gas-phase reaction SiCl3N(C(CH3)(NCH(CH3)2))(CH(CH3)2) → CH3CH(CH3)NC(CH3)NC(CH3)CH3 + SiHCl3 | PBE0-D3(BJ) (remark: not checked against measurements) | enthalpy of reaction at 298 K: 177.1 kJ/mol | reaction entropy at 298 K and 1 bar: 210 J/(mol K)
gas-phase reaction Ga(NiPr2)3 → Ga(NHiPr)(NiPr2)2 + propene | ωB97M-V//PBE0-D3(BJ) (remark: not checked against measurements) | enthalpy of reaction at 298 K: 46.4 kJ/mol | ΔG (298 K, 1 bar): -17 kJ/mol | ΔG (500 K, 1 bar): -58 kJ/mol | ΔG (700 K, 1 bar): -99 kJ/mol
the gas-phase reaction IrCl(PF3)2 + NH3 → Ir(NH2)(PF3)2 + HCl | PBE0-D3(BJ) (remark: not checked against measurements) | enthalpy of reaction at 298 K: 54.9 kJ/mol | reaction entropy at 298 K and 1 bar: -9 J/(mol K)
gas-phase reaction PMe3 + H2O → PMe2(OH) + CH4 | ωB97M-V//PBE0-D3(BJ) (remark: not checked against measurements) | enthalpy of reaction at 298 K: -42.4 kJ/mol | ΔG (298 K, 1 bar): -43 kJ/mol | ΔG (500 K, 1 bar): -43 kJ/mol | ΔG (700 K, 1 bar): -43 kJ/mol
gas-phase reaction Cu(Me-amd) → Cu + Me-amd, Me-amd: N,N'-dimethylacetamidinate | PBE0-D3(BJ) (remark: not checked against measurements) | enthalpy of reaction at 298 K: 236.8 kJ/mol | reaction entropy at 298 K and 1 bar: 125 J/(mol K)
gas-phase reaction BH2Br → BBr + H2 | PBE0-D3(BJ) (remark: not checked against measurements) | enthalpy of reaction at 298 K: 293.7 kJ/mol | reaction entropy at 298 K and 1 bar: 110 J/(mol K)
gas-phase reaction Ba(iPr-amd)2 + H2O → Ba(OH)(iPr-amd) + HiPr-amd, iPr-amd: N,N'-diisopropylacetamidinato | r²SCAN-D4//PBE0-D3(BJ) (remark: not checked against measurements) | enthalpy of reaction at 298 K: 17.5 kJ/mol
gas-phase reaction Ru(tmm)(CO)2 + HOSiH2OSiH2OH → RuH(OSiH2OSiH2OH)(tmm)(CO)2, second reactant: a molecular model of a pair of neighbouring silanols; surface modeled: silica; tmm: trimethylenemethane | ωB97M-V//ωB97X-D3(BJ) (remark: not checked against measurements; the pair has a much lower bound form, so the molecule may stay on the site instead; the new group bends back onto the metal, which a surface may not allow; a species has a lower, rearranged form; a species is a high-lying triplet, not what would really form) | ΔH_rxn at 298 K: 120.6 kJ/mol | Gibbs free energy of reaction at 100 °C and 1 bar: 188.8 kJ/mol | Gibbs free energy of reaction at 200 °C and 1 bar: 207.2 kJ/mol | Gibbs free energy of reaction at 300 °C and 1 bar: 225.2 kJ/mol | Gibbs free energy of reaction at 400 °C and 1 bar: 243.0 kJ/mol
the gas-phase reaction SiH3OC(CF3)(CHC(CF3)(O)) → SiH3OC(CF3)(CHCO) + CF3 | r²SCAN+rVV10//PBE0-D3(BJ) (remark: not checked against measurements) | enthalpy of reaction at 298 K: 313.2 kJ/mol
gas-phase reaction BCl2(NHEt) → BHCl2 + HN=CHMe | CCSD(T)//PBE0-D3(BJ) (remark: not checked against measurements) | enthalpy of reaction at 298 K: 219.1 kJ/mol
MoOCl3 + SiH3Cl abstraction channel of the gas-phase MoOCl4 + SiH3 reaction | PBE0-D3(BJ)//ωB97X-D3(BJ) (remark: the same calculation in ωB97M-V missed its lab check on transition metals' reaction enthalpies) | ΔH_rxn at 298 K: -245.5 kJ/mol
gas-phase reaction Ir(hfac)(CO)2 → Ir(hfac)(CO) + CO, hfac: hexafluoroacetylacetonate | r²SCAN+rVV10//PBE0-D3(BJ) (remark: not checked against measurements) | enthalpy of reaction at 298 K: 310.9 kJ/mol